Relaxed structures from a DFT study of interstitial B at the C core of the basal 90° Shockley partial in SiC (P63mc)

They can include metastable forms and reference structures, such as a clean host or a free molecule. Learned potentials proposed many of the starting structures, and made any amorphous part.

The defect in the dipole's cell (BC448Si448, charge +3), relaxed in r2SCAN:
897
Lattice="19.5304 -20.1947 -1.4829 17.7455 20.1947 1.5496 0 0 12.3107" pbc="T T T"
C 6.956 -2.994 -0.055
C 19.084 -17.972 -0.004
Si 20.887 -17.345 0.001
C 20.979 -15.455 0.011
C 15.684 -15.422 0.001
Si 17.461 -14.797 0.008
Si 22.775 -14.833 0.017
C 17.497 -12.907 0.023
C 22.815 -12.93 0.033
Si 15.737 -12.268 0.021
Si 21.042 -12.291 0.031
Si 26.39 -12.327 0.049
C 10.428 -10.403 0.023
C 15.735 -10.391 0.034
C 21.052 -10.396 0.043
Si 13.964 -9.768 0.032
Si 19.273 -9.762 0.042
C 8.645 -7.935 0.003
C 13.941 -7.89 0.043
Si 10.415 -7.331 0.025
C 10.399 -5.472 0.036
C 31.8 -5.323 0.038
Si 6.909 -4.863 -0.018
Si 28.172 -4.592 0.039
C 33.713 -2.816 0.014
C 28.161 -2.608 0.009
Si 5.266 -2.275 -0.045
Si 31.951 -2.158 -0.001
C 26.397 -10.409 0.053
Si 24.618 -9.76 0.051
C 19.252 -7.866 0.055
C 24.614 -7.841 0.062
C 29.967 -7.834 0.054
Si 15.699 -7.253 0.052
Si 21.023 -7.237 0.061
Si 26.395 -7.194 0.063
C 15.648 -5.37 0.069
C 20.972 -5.343 0.076
C 26.38 -5.267 0.074
Si 12.134 -4.799 0.064
Si 17.397 -4.726 0.075
Si 22.738 -4.702 0.082
C 12.067 -2.913 0.096
C 17.288 -2.833 0.093
C 22.628 -2.804 0.103
Si 10.299 -2.369 0.122
Si 15.49 -2.215 0.099
Si 20.8 -2.19 0.098
Si 26.224 -2.089 0.114
C 15.272 -0.33 0.122
C 20.59 -0.305 0.111
Si 18.785 0.325 0.104
Si 13.44 0.282 0.162
Si 24.041 0.372 0.161
C 25.831 -0.228 0.264
C 9.85 -0.541 0.372
C 8.252 -0.558 1.106
C 29.602 -0.203 1.338
Si 31.384 0.392 1.449
Si 18.233 -17.329 1.535
C 18.321 -15.441 1.547
Si 14.832 -14.766 1.54
Si 7.763 -7.345 1.541
C 7.771 -5.489 1.524
C 4.391 -2.89 1.492
C 30.977 -2.765 1.546
Si 7.866 -2.392 1.45
Si 2.667 -2.224 1.493
Si 29.193 -2.068 1.512
C 2.85 -0.326 1.478
C 34.825 -0.293 1.533
Si 4.654 0.295 1.472
Si 36.636 0.333 1.547
C 4.911 2.181 1.478
C 31.578 2.276 1.519
Si 6.758 2.776 1.474
Si 33.354 2.889 1.531
Si 28.163 3.039 1.524
C 6.816 4.673 1.508
C 28.179 4.878 1.547
Si 29.949 5.466 1.547
Si 10.428 10.427 1.544
C 15.79 12.307 1.538
C 21.09 12.279 1.542
Si 17.572 12.925 1.537
Si 22.862 12.878 1.546
Si 12.235 12.965 1.534
C 17.621 14.819 1.523
C 22.887 14.75 1.531
Si 19.407 15.439 1.523
Si 14.084 15.478 1.517
C 19.51 17.338 1.508
Si 17.768 17.987 1.503
C 23.653 -15.476 1.557
Si 20.108 -14.812 1.553
C 25.488 -12.954 1.584
C 14.854 -12.888 1.557
C 20.15 -12.916 1.567
Si 13.092 -12.26 1.556
Si 18.383 -12.281 1.565
Si 23.712 -12.304 1.577
C 13.086 -10.396 1.567
C 18.388 -10.394 1.578
C 23.724 -10.399 1.587
Si 11.312 -9.79 1.562
Si 16.615 -9.761 1.576
Si 21.942 -9.762 1.585
Si 27.289 -9.762 1.596
C 11.297 -7.926 1.565
C 16.59 -7.872 1.589
C 21.928 -7.857 1.598
C 27.291 -7.831 1.6
Si 13.053 -7.286 1.581
Si 18.355 -7.243 1.595
Si 23.704 -7.222 1.603
Si 29.073 -7.187 1.591
C 13.016 -5.412 1.599
C 18.3 -5.355 1.611
C 23.665 -5.319 1.617
C 29.083 -5.247 1.579
Si 9.535 -4.901 1.587
Si 14.754 -4.746 1.61
Si 20.059 -4.717 1.618
Si 25.44 -4.665 1.618
Si 30.911 -4.672 1.572
C 9.544 -3.068 1.635
C 14.653 -2.853 1.633
C 19.947 -2.822 1.636
C 25.348 -2.759 1.646
Si 12.865 -2.254 1.647
Si 18.137 -2.201 1.633
Si 23.486 -2.169 1.645
Si 34.635 -2.191 1.552
C 17.941 -0.315 1.644
C 10.514 2.088 1.628
C 15.957 2.203 1.627
C 21.258 2.231 1.627
C 26.427 2.401 1.616
Si 12.317 2.771 1.624
Si 17.715 2.84 1.621
Si 22.985 2.888 1.622
C 12.246 4.671 1.591
C 17.627 4.727 1.6
C 22.929 4.766 1.601
Si 8.63 5.281 1.559
Si 14.031 5.331 1.591
Si 19.387 5.368 1.597
Si 24.665 5.443 1.588
C 8.638 7.21 1.553
C 13.997 7.238 1.573
C 19.345 7.259 1.579
C 24.648 7.309 1.577
C 29.954 7.33 1.565
Si 12.208 7.859 1.565
Si 17.562 7.879 1.575
Si 22.871 7.902 1.576
Si 28.182 7.936 1.566
C 12.206 9.773 1.551
C 17.549 9.769 1.559
C 22.857 9.772 1.563
Si 15.774 10.404 1.553
Si 21.085 10.395 1.558
Si 26.397 10.395 1.564
C 12.57 -0.373 1.718
C 23.214 -0.285 1.681
Si 16.125 0.311 1.651
Si 21.417 0.341 1.652
Si 10.688 0.193 1.83
Si 26.599 0.557 1.812
Si 7.467 0.212 2.779
Si 28.771 0.568 2.785
C 5.587 -0.365 2.935
C 6.994 -2.976 3.003
Si 5.309 -2.261 3.006
C 32.15 -0.262 3.031
Si 2.024 0.319 3.017
C 7.68 2.103 2.985
C 2.222 2.209 3.021
C 29.004 2.394 3.046
Si 4.04 2.827 3.021
Si 30.762 2.958 3.05
C 16.859 17.36 3.044
C 19.086 -17.971 3.072
Si 20.891 -17.344 3.076
C 20.979 -15.454 3.091
C 15.68 -15.419 3.08
Si 17.461 -14.795 3.087
Si 22.776 -14.834 3.099
C 17.496 -12.906 3.101
C 22.815 -12.931 3.114
Si 15.736 -12.269 3.099
Si 21.042 -12.291 3.11
Si 26.39 -12.328 3.13
C 10.43 -10.405 3.1
C 15.735 -10.393 3.112
C 21.052 -10.397 3.121
C 26.397 -10.409 3.133
Si 13.964 -9.77 3.108
Si 19.273 -9.762 3.12
Si 24.618 -9.761 3.13
C 8.646 -7.943 3.083
C 13.941 -7.893 3.118
C 19.252 -7.865 3.132
C 24.613 -7.842 3.14
C 29.967 -7.834 3.131
Si 10.419 -7.345 3.107
Si 15.698 -7.255 3.128
Si 21.024 -7.237 3.138
Si 26.394 -7.197 3.141
C 10.408 -5.495 3.123
C 15.648 -5.372 3.145
C 31.795 -5.317 3.117
Si 6.924 -4.851 3.05
Si 12.139 -4.811 3.143
Si 28.167 -4.604 3.113
C 33.696 -2.808 3.094
C 28.147 -2.62 3.082
Si 31.927 -2.161 3.078
Si 33.993 0.357 3.065
C 34.183 2.242 3.076
Si 9.554 2.691 3.127
Si 25.565 2.989 3.136
C 9.533 4.621 3.112
C 14.948 4.71 3.134
C 20.288 4.74 3.14
C 25.552 4.837 3.133
C 30.808 4.822 3.083
Si 5.928 5.328 3.051
Si 11.329 5.294 3.122
Si 16.72 5.355 3.133
Si 22.035 5.39 3.135
Si 27.305 5.476 3.095
C 11.314 7.216 3.106
C 16.677 7.252 3.116
C 22.002 7.272 3.118
C 27.299 7.331 3.105
Si 9.533 7.857 3.092
Si 14.889 7.871 3.109
Si 20.222 7.886 3.115
Si 25.523 7.923 3.112
C 9.536 9.78 3.083
C 14.881 9.771 3.094
C 20.207 9.767 3.1
C 25.513 9.781 3.105
Si 13.103 10.411 3.088
Si 18.435 10.401 3.094
Si 23.737 10.389 3.101
C 13.118 12.326 3.076
C 18.448 12.296 3.078
C 23.736 12.26 3.086
Si 14.91 12.939 3.074
Si 20.223 12.911 3.078
C 14.956 14.839 3.06
C 20.268 14.799 3.063
Si 22.045 15.409 3.064
Si 16.756 15.459 3.059
C 20.974 -5.342 3.154
C 26.376 -5.269 3.151
Si 17.398 -4.728 3.152
Si 22.741 -4.702 3.162
C 12.084 -2.927 3.18
C 17.289 -2.834 3.169
C 22.635 -2.801 3.188
Si 10.319 -2.401 3.206
Si 15.492 -2.217 3.172
Si 20.804 -2.191 3.178
Si 26.218 -2.117 3.181
C 15.274 -0.331 3.193
C 20.601 -0.304 3.194
Si 13.443 0.28 3.227
Si 18.791 0.325 3.18
Si 24.004 0.379 3.216
C 13.263 2.172 3.168
C 18.624 2.216 3.162
C 23.872 2.265 3.17
Si 15.037 2.82 3.159
Si 20.367 2.857 3.161
C 25.805 -0.243 3.293
C 9.899 -0.568 3.487
C 8.308 -0.556 4.186
Si 7.89 -2.386 4.517
C 2.909 -0.325 4.534
C 29.337 -0.189 4.464
Si 4.747 0.286 4.502
C 4.937 2.174 4.547
Si 6.782 2.764 4.537
Si 18.236 -17.328 4.609
C 23.661 -15.488 4.636
C 18.321 -15.44 4.624
Si 14.834 -14.767 4.623
Si 20.108 -14.812 4.63
C 14.853 -12.89 4.636
C 20.149 -12.916 4.645
Si 13.092 -12.26 4.635
Si 18.383 -12.28 4.643
C 13.088 -10.398 4.645
Si 11.314 -9.794 4.641
C 11.301 -7.934 4.647
Si 7.764 -7.344 4.617
C 7.775 -5.487 4.6
Si 30.903 -4.667 4.65
C 4.416 -2.88 4.553
C 30.952 -2.742 4.625
Si 2.688 -2.221 4.557
Si 34.638 -2.189 4.624
Si 29.142 -2.101 4.608
C 34.837 -0.292 4.596
Si 36.646 0.334 4.61
Si 31.392 0.433 4.555
C 31.559 2.295 4.603
Si 33.357 2.897 4.613
Si 28.179 3.016 4.597
C 6.825 4.667 4.584
C 28.179 4.855 4.63
Si 8.634 5.283 4.635
Si 29.948 5.46 4.625
C 8.639 7.212 4.631
C 29.953 7.324 4.643
Si 12.21 7.862 4.642
Si 28.182 7.935 4.643
C 12.206 9.775 4.628
C 17.55 9.771 4.635
C 22.857 9.769 4.641
Si 10.429 10.428 4.621
Si 15.774 10.405 4.63
Si 21.087 10.396 4.636
Si 26.398 10.39 4.643
C 15.791 12.308 4.615
C 21.094 12.282 4.619
Si 17.574 12.927 4.614
Si 22.866 12.884 4.62
Si 12.233 12.967 4.612
C 17.625 14.821 4.599
C 22.897 14.761 4.603
Si 19.413 15.444 4.598
Si 14.078 15.481 4.595
C 19.519 17.342 4.581
Si 17.776 17.99 4.578
C 17.961 19.887 4.564
C 25.492 -12.966 4.665
Si 23.715 -12.308 4.656
C 18.388 -10.394 4.655
C 23.726 -10.402 4.666
Si 16.615 -9.761 4.653
Si 21.943 -9.763 4.663
Si 27.29 -9.762 4.673
C 16.59 -7.873 4.666
C 21.929 -7.857 4.675
C 27.291 -7.832 4.678
Si 13.056 -7.291 4.659
Si 18.355 -7.244 4.672
Si 23.706 -7.222 4.681
Si 29.074 -7.191 4.668
C 13.023 -5.42 4.677
C 18.301 -5.356 4.688
C 23.669 -5.316 4.696
C 29.081 -5.251 4.657
Si 9.542 -4.912 4.666
Si 14.76 -4.751 4.687
Si 20.06 -4.719 4.695
Si 25.447 -4.665 4.702
C 9.559 -3.082 4.72
C 14.667 -2.858 4.71
C 19.949 -2.823 4.713
C 25.37 -2.748 4.737
Si 12.886 -2.26 4.723
Si 18.141 -2.204 4.708
Si 23.5 -2.171 4.731
C 17.953 -0.317 4.716
Si 16.146 0.311 4.716
Si 21.428 0.343 4.74
C 10.534 2.085 4.697
C 15.964 2.204 4.698
C 21.266 2.231 4.707
C 26.445 2.367 4.69
Si 12.329 2.774 4.696
Si 17.72 2.841 4.696
Si 22.99 2.893 4.701
C 12.251 4.674 4.667
C 17.63 4.728 4.676
C 22.931 4.767 4.68
Si 14.035 5.334 4.667
Si 19.389 5.369 4.674
Si 24.668 5.441 4.669
C 13.999 7.24 4.651
C 19.346 7.259 4.657
C 24.649 7.306 4.655
Si 17.563 7.881 4.651
Si 22.871 7.9 4.655
C 12.614 -0.374 4.793
C 23.255 -0.278 4.775
Si 26.422 0.564 4.788
Si 10.745 0.184 4.909
Si 7.526 0.218 5.859
C 5.627 -0.371 6.025
C 19.089 -17.973 6.145
Si 20.892 -17.348 6.147
Si 6.931 -4.847 6.125
C 7.008 -2.964 6.076
Si 5.321 -2.265 6.075
C 32.19 -0.259 6.087
Si 2.031 0.318 6.063
Si 34.015 0.356 6.126
Si 29.034 0.587 6.067
C 7.712 2.1 6.055
C 2.235 2.206 6.093
C 34.188 2.243 6.15
Si 4.062 2.815 6.093
Si 5.941 5.308 6.133
Si 14.91 12.94 6.15
C 14.956 14.84 6.135
C 20.275 14.803 6.137
Si 22.055 15.416 6.132
Si 16.757 15.459 6.133
C 16.859 17.36 6.115
C 20.98 -15.457 6.166
C 15.685 -15.419 6.158
Si 17.463 -14.795 6.165
Si 22.776 -14.837 6.173
C 17.497 -12.906 6.179
C 22.814 -12.934 6.19
Si 15.737 -12.268 6.178
Si 21.042 -12.291 6.187
Si 26.392 -12.328 6.206
C 10.43 -10.404 6.179
C 15.736 -10.392 6.189
C 21.053 -10.397 6.199
C 26.399 -10.409 6.21
Si 13.964 -9.77 6.188
Si 19.274 -9.762 6.197
Si 24.619 -9.761 6.207
C 8.647 -7.942 6.16
C 13.942 -7.893 6.199
C 19.253 -7.865 6.21
C 24.614 -7.842 6.218
C 29.967 -7.834 6.209
Si 10.421 -7.347 6.187
Si 15.7 -7.256 6.207
Si 21.024 -7.237 6.216
Si 26.395 -7.198 6.22
C 10.414 -5.498 6.204
C 15.652 -5.374 6.223
C 20.974 -5.343 6.232
C 26.383 -5.271 6.231
C 31.797 -5.317 6.189
Si 12.15 -4.819 6.22
Si 17.401 -4.73 6.23
Si 22.741 -4.703 6.239
Si 28.179 -4.619 6.203
C 17.298 -2.837 6.246
C 33.704 -2.81 6.166
C 28.178 -2.651 6.183
Si 15.509 -2.22 6.247
Si 31.939 -2.161 6.153
C 13.288 2.178 6.236
C 18.624 2.215 6.24
C 23.887 2.276 6.249
C 28.983 2.387 6.157
Si 9.586 2.702 6.192
Si 15.053 2.827 6.232
Si 20.368 2.857 6.24
Si 30.778 2.967 6.159
C 9.544 4.628 6.186
C 14.956 4.716 6.21
C 20.288 4.74 6.218
C 25.559 4.83 6.206
C 30.802 4.822 6.168
Si 11.339 5.302 6.197
Si 16.725 5.358 6.209
Si 22.036 5.389 6.216
Si 27.308 5.478 6.177
C 11.318 7.221 6.183
C 16.68 7.254 6.192
C 22.002 7.271 6.196
C 27.3 7.333 6.18
Si 9.535 7.859 6.169
Si 14.892 7.875 6.186
Si 20.223 7.886 6.193
Si 25.524 7.922 6.19
C 9.537 9.781 6.161
C 14.882 9.773 6.17
C 20.207 9.768 6.177
C 25.513 9.779 6.183
Si 13.104 10.413 6.164
Si 18.436 10.402 6.172
Si 23.738 10.389 6.177
C 13.119 12.327 6.151
C 18.45 12.298 6.155
C 23.738 12.261 6.161
Si 20.226 12.914 6.154
C 12.11 -2.94 6.255
C 22.635 -2.803 6.262
Si 10.355 -2.415 6.273
Si 20.804 -2.194 6.255
Si 26.289 -2.126 6.27
C 15.321 -0.333 6.257
C 20.603 -0.306 6.271
Si 13.524 0.287 6.273
Si 18.789 0.324 6.259
Si 24.058 0.413 6.307
Si 25.585 2.982 6.261
C 26.116 -0.214 6.394
C 10.001 -0.582 6.539
C 8.47 -0.544 7.22
Si 4.69 0.286 7.53
C 4.385 -2.909 7.599
Si 7.905 -2.373 7.585
Si 2.666 -2.226 7.62
C 2.875 -0.328 7.588
C 29.645 -0.218 7.554
Si 31.445 0.396 7.647
C 4.96 2.15 7.637
Si 6.839 2.708 7.627
C 19.518 17.341 7.643
Si 17.777 17.99 7.645
C 17.967 19.887 7.623
Si 18.24 -17.33 7.687
C 23.659 -15.49 7.706
C 18.324 -15.442 7.701
Si 14.836 -14.764 7.701
Si 20.109 -14.814 7.706
C 25.492 -12.966 7.737
C 14.857 -12.886 7.714
C 20.15 -12.917 7.722
Si 13.094 -12.257 7.714
Si 18.384 -12.281 7.721
Si 23.715 -12.308 7.731
C 13.088 -10.395 7.724
C 18.389 -10.394 7.733
C 23.726 -10.402 7.743
Si 11.314 -9.792 7.721
Si 16.615 -9.761 7.732
Si 21.944 -9.763 7.741
C 11.301 -7.93 7.729
C 16.59 -7.873 7.745
Si 7.765 -7.343 7.693
Si 13.057 -7.288 7.741
C 7.778 -5.485 7.675
C 29.09 -5.254 7.742
Si 9.545 -4.906 7.743
Si 30.918 -4.678 7.732
C 30.991 -2.77 7.708
Si 34.644 -2.191 7.7
Si 29.21 -2.096 7.689
C 34.846 -0.293 7.667
Si 36.653 0.332 7.678
C 31.581 2.281 7.683
Si 33.363 2.894 7.695
Si 28.163 3.047 7.73
C 6.841 4.634 7.672
C 12.268 4.69 7.743
C 28.182 4.88 7.71
Si 8.643 5.285 7.71
Si 14.046 5.343 7.744
Si 24.669 5.44 7.749
Si 29.95 5.469 7.715
C 8.641 7.212 7.707
C 14.004 7.246 7.727
C 19.346 7.259 7.734
C 24.65 7.305 7.73
C 29.955 7.331 7.722
Si 12.215 7.868 7.718
Si 17.564 7.881 7.729
Si 22.872 7.9 7.732
Si 28.182 7.936 7.723
C 12.208 9.778 7.705
C 17.55 9.771 7.713
C 22.858 9.77 7.719
Si 10.429 10.428 7.699
Si 15.774 10.406 7.707
Si 21.087 10.397 7.713
Si 26.398 10.39 7.721
C 15.791 12.308 7.691
C 21.095 12.283 7.696
Si 17.574 12.926 7.69
Si 22.868 12.884 7.694
Si 12.234 12.966 7.687
C 17.625 14.82 7.673
C 22.903 14.761 7.674
Si 19.412 15.442 7.668
Si 14.082 15.479 7.67
Si 27.291 -9.762 7.751
C 21.93 -7.856 7.753
C 27.293 -7.831 7.756
Si 18.355 -7.244 7.751
Si 23.707 -7.22 7.758
Si 29.076 -7.191 7.75
C 13.025 -5.415 7.76
C 18.302 -5.356 7.767
C 23.671 -5.314 7.773
Si 14.765 -4.752 7.766
Si 20.06 -4.719 7.773
Si 25.449 -4.658 7.776
C 9.563 -3.076 7.787
C 14.683 -2.862 7.788
C 19.949 -2.824 7.791
C 25.375 -2.741 7.798
Si 12.914 -2.263 7.791
Si 18.141 -2.204 7.789
Si 23.511 -2.172 7.798
C 12.744 -0.373 7.82
C 17.949 -0.318 7.799
C 23.294 -0.281 7.832
Si 16.139 0.311 7.805
Si 21.446 0.344 7.803
C 10.586 2.11 7.752
C 15.96 2.204 7.781
C 21.269 2.23 7.781
C 26.44 2.396 7.799
Si 12.364 2.798 7.764
Si 17.719 2.841 7.776
Si 22.994 2.889 7.794
C 17.629 4.728 7.754
C 22.933 4.765 7.757
Si 19.389 5.369 7.753
Si 10.981 0.217 7.872
Si 26.68 0.569 8.066
Si 8.502 0.256 8.973
Si 28.847 0.567 9.041
C 6.966 -2.964 9.133
C 5.253 -0.472 9.127
Si 2.017 0.314 9.142
C 7.857 2.08 9.149
C 19.091 -17.975 9.225
Si 20.891 -17.35 9.226
C 20.98 -15.459 9.242
C 15.687 -15.421 9.235
Si 17.463 -14.797 9.242
Si 22.775 -14.836 9.246
C 8.647 -7.935 9.239
Si 6.92 -4.855 9.19
C 33.719 -2.817 9.246
C 28.17 -2.608 9.248
Si 5.207 -2.397 9.161
Si 31.959 -2.163 9.237
C 32.235 -0.269 9.179
Si 34.03 0.351 9.211
C 2.229 2.2 9.166
C 34.198 2.24 9.228
C 29.02 2.409 9.226
Si 4.051 2.811 9.162
Si 30.775 2.963 9.233
C 30.814 4.828 9.244
Si 5.939 5.309 9.198
Si 9.537 7.858 9.247
C 9.537 9.78 9.239
C 14.882 9.773 9.249
Si 13.104 10.413 9.243
Si 18.434 10.4 9.249
C 13.119 12.327 9.229
C 18.447 12.295 9.232
C 23.737 12.265 9.24
Si 14.911 12.939 9.227
Si 20.222 12.908 9.231
C 14.958 14.838 9.211
C 20.265 14.796 9.211
Si 22.041 15.392 9.196
Si 16.759 15.458 9.209
C 16.866 17.359 9.188
C 17.498 -12.907 9.256
C 22.814 -12.933 9.265
Si 15.738 -12.268 9.256
Si 21.042 -12.292 9.263
Si 26.391 -12.328 9.281
C 10.429 -10.401 9.257
C 15.736 -10.391 9.268
C 21.053 -10.397 9.276
C 26.398 -10.409 9.286
Si 13.965 -9.768 9.266
Si 19.274 -9.762 9.275
Si 24.619 -9.76 9.284
C 13.942 -7.891 9.279
C 19.253 -7.865 9.288
C 24.615 -7.84 9.295
C 29.969 -7.836 9.289
Si 10.419 -7.336 9.267
Si 15.7 -7.255 9.286
Si 21.025 -7.236 9.294
Si 26.396 -7.193 9.297
C 10.41 -5.481 9.285
C 15.651 -5.372 9.305
C 20.975 -5.342 9.309
C 26.382 -5.263 9.308
C 31.803 -5.324 9.272
Si 12.142 -4.797 9.296
Si 17.4 -4.728 9.309
Si 22.742 -4.7 9.315
Si 28.176 -4.596 9.276
C 12.089 -2.907 9.323
C 17.294 -2.835 9.328
C 22.639 -2.799 9.333
Si 10.335 -2.33 9.31
Si 15.501 -2.218 9.334
Si 20.808 -2.192 9.329
C 20.613 -0.305 9.339
Si 18.793 0.324 9.334
C 13.271 2.177 9.328
C 18.623 2.215 9.317
C 23.876 2.262 9.332
Si 9.655 2.772 9.273
Si 15.045 2.824 9.317
Si 20.368 2.855 9.318
Si 25.568 2.986 9.333
C 9.572 4.663 9.261
C 14.953 4.714 9.291
C 20.288 4.739 9.294
C 25.551 4.841 9.29
Si 11.357 5.321 9.276
Si 16.724 5.357 9.289
Si 22.036 5.389 9.294
Si 27.301 5.484 9.259
C 11.325 7.231 9.26
C 16.679 7.253 9.27
C 22.002 7.272 9.274
C 27.298 7.339 9.26
Si 14.893 7.875 9.265
Si 20.223 7.886 9.27
Si 25.522 7.925 9.268
C 20.207 9.768 9.255
C 25.512 9.784 9.261
Si 23.737 10.392 9.255
Si 26.234 -2.087 9.355
C 10.178 -0.429 9.394
C 15.296 -0.332 9.359
Si 13.483 0.285 9.39
Si 24.068 0.374 9.41
C 25.857 -0.226 9.508
B 6.525 -0.46 9.71
C 7.677 -0.568 10.509
C 29.623 -0.198 10.582
C 4.373 -2.916 10.734
Si 7.803 -2.434 10.713
Si 2.648 -2.237 10.724
C 2.798 -0.335 10.714
Si 31.409 0.389 10.699
C 4.928 2.152 10.693
Si 6.818 2.727 10.683
C 6.833 4.642 10.727
Si 19.411 15.439 10.748
Si 14.087 15.476 10.75
C 19.52 17.34 10.724
Si 17.776 17.987 10.724
C 17.961 19.884 10.702
Si 18.237 -17.331 10.765
C 23.656 -15.482 10.782
C 18.324 -15.443 10.779
Si 14.834 -14.767 10.775
Si 20.109 -14.814 10.784
C 25.49 -12.962 10.812
C 14.856 -12.888 10.791
C 20.15 -12.917 10.799
Si 13.093 -12.258 10.79
Si 18.384 -12.281 10.798
Si 23.714 -12.307 10.807
C 13.087 -10.394 10.801
C 18.389 -10.394 10.811
C 23.726 -10.401 10.819
Si 11.313 -9.79 10.798
Si 16.615 -9.76 10.81
Si 21.943 -9.763 10.818
Si 27.29 -9.761 10.828
C 11.3 -7.928 10.804
C 16.591 -7.872 10.823
C 21.929 -7.857 10.831
C 27.293 -7.829 10.833
Si 7.765 -7.332 10.771
Si 13.054 -7.283 10.816
Si 18.355 -7.243 10.829
Si 23.706 -7.22 10.836
Si 29.075 -7.186 10.825
C 7.771 -5.463 10.753
C 13.018 -5.407 10.834
C 18.301 -5.355 10.845
C 23.667 -5.317 10.85
C 29.086 -5.245 10.815
Si 9.535 -4.863 10.807
Si 14.756 -4.746 10.845
Si 30.915 -4.671 10.807
C 9.531 -2.988 10.838
C 30.987 -2.765 10.781
Si 34.648 -2.192 10.782
Si 29.204 -2.062 10.754
C 34.854 -0.295 10.755
Si 4.551 0.3 10.756
Si 36.653 0.331 10.766
C 31.586 2.277 10.756
Si 33.361 2.889 10.769
Si 28.167 3.037 10.779
C 12.258 4.681 10.825
C 17.628 4.727 10.832
C 22.928 4.765 10.835
C 28.181 4.879 10.784
Si 8.64 5.282 10.789
Si 14.039 5.337 10.826
Si 19.388 5.368 10.83
Si 24.664 5.446 10.826
Si 29.95 5.467 10.786
C 8.64 7.21 10.786
C 14.001 7.242 10.806
C 19.346 7.259 10.812
C 24.647 7.311 10.81
C 29.955 7.331 10.799
Si 12.213 7.866 10.801
Si 17.563 7.879 10.808
Si 22.871 7.903 10.81
Si 28.182 7.938 10.8
C 12.208 9.777 10.785
C 17.549 9.769 10.791
C 22.856 9.773 10.797
Si 10.43 10.427 10.779
Si 15.774 10.405 10.786
Si 21.085 10.397 10.791
Si 26.398 10.395 10.799
C 15.79 12.308 10.769
C 21.092 12.283 10.775
Si 17.573 12.925 10.768
Si 22.863 12.885 10.774
Si 12.236 12.964 10.768
C 17.624 14.819 10.752
C 22.889 14.767 10.755
Si 20.06 -4.717 10.851
Si 25.444 -4.658 10.855
C 14.658 -2.853 10.868
C 19.949 -2.822 10.866
C 25.356 -2.753 10.884
Si 12.874 -2.25 10.88
Si 18.14 -2.202 10.867
Si 23.493 -2.164 10.881
C 17.948 -0.316 10.876
C 23.231 -0.282 10.921
Si 16.133 0.312 10.89
Si 21.43 0.34 10.89
C 10.54 2.119 10.864
C 15.958 2.204 10.862
C 21.259 2.23 10.861
C 26.435 2.393 10.864
Si 12.338 2.783 10.863
Si 17.717 2.84 10.854
Si 22.988 2.884 10.864
C 12.597 -0.369 10.953
Si 10.73 0.224 11.017
Si 26.626 0.548 11.098
Si 7.259 0.242 12.136
Si 28.823 0.553 12.069
C 5.444 -0.364 12.24
C 32.217 -0.266 12.249
C 7.654 2.096 12.241
C 2.222 2.205 12.25
Si 1.987 0.318 12.264
Si 34.014 0.351 12.287
C 34.196 2.239 12.306
C 29.008 2.398 12.291
Si 4.044 2.824 12.25
Si 30.767 2.954 12.296
C 9.529 4.616 12.345
C 30.811 4.823 12.319
Si 5.934 5.315 12.273
Si 27.301 5.483 12.329
C 11.314 7.216 12.338
C 16.678 7.252 12.349
C 27.297 7.339 12.337
Si 9.533 7.857 12.326
Si 14.891 7.872 12.344
Si 20.222 7.886 12.348
Si 25.522 7.926 12.345
C 9.536 9.779 12.317
C 14.882 9.771 12.328
C 20.206 9.768 12.332
C 25.512 9.785 12.339
Si 13.104 10.412 12.322
Si 18.433 10.4 12.328
Si 23.738 10.394 12.333
C 13.12 12.324 12.309
C 18.445 12.294 12.311
C 23.737 12.27 12.318
Si 14.911 12.938 12.307
Si 20.219 12.907 12.311
C 14.96 14.836 12.292
C 20.26 14.794 12.295
Si 22.035 15.388 12.303
Si 16.76 15.457 12.289
C 16.869 17.357 12.271
C 13.265 2.174 12.41
C 18.62 2.216 12.396
C 23.871 2.262 12.406
Si 9.55 2.683 12.367
Si 15.039 2.82 12.397
Si 20.364 2.856 12.394
Si 25.564 2.986 12.389
C 14.95 4.711 12.369
C 20.286 4.74 12.373
C 25.549 4.842 12.363
Si 11.329 5.293 12.356
Si 16.721 5.355 12.367
Si 22.034 5.39 12.369
C 22.001 7.272 12.351
C 17.94 19.885 13.802
